Computed values

bare NiSi(010), in the setting Pnma, whose b is the shortest axis, surface Si atom (bonded to 4 Ni and Si, and to Ru of the adsorbate; 0.2 Å above the adsorbate-free surface's top heavy atom; one of 2 alike) beside intact adsorbed Ru(EtCp)2, coverage 0.44 per nm² by r2SCAN ΔSCF on r2SCAN+rVV10 geometries (remark: its lab check passed, but had no case like this; the thin slab distorts; the surface is metastable, as it has a lower form; partly dissociated, with a bond stretched by over 18%) -> EB(Si 2p3/2) (EF = 0, calibrated to one experimental line) 99.08 eV, XPS chemical shift of Si 2p3/2 from the substrate component -0.48 eV, initial-state term of ΔEB(Si 2p3/2) relative to the substrate line -0.46 eV, final-state contribution to the Si 2p3/2 core-level shift relative to the substrate peak -0.02 eV
free-standing (10-10) film of 4 cation layers cut from hexagonal (P-3m1) La2O3, indexed on a 3.9 × 3.9 × 6.1 Å cell, 2×1 cell, with 2 H2O taken up on each face per 48 Å² cell by r2SCAN+rVV10 (remark: not checked against measurements; sensitive to the arrangement of H; the k-mesh can miss a band edge) -> χ (from bulk CBM, face with higher E_vac) 1.34 eV, EA (bulk band edge, lower-vacuum-level surface) 1.12 eV